{"formula": "Ba2RuRhSn2", "sg": "No. 115", "case": "at the lattice parameters of Ba2RuRhGe2", "xc": "PBEsol", "calculated band gap Eg [eV]": 0.0}